Calculated properties

| Compound | Space group | Functional | Formation energy [eV atom⁻¹] |
|---|---|---|---|
| zirconium nitride chloride (ZrNCl) | R-3m, No. 166 | DFT (PBE) | -1.84 |
| Ca2ReAlP2 | Ibam, No. 72 | vdW-DF3-opt2 | -0.57 |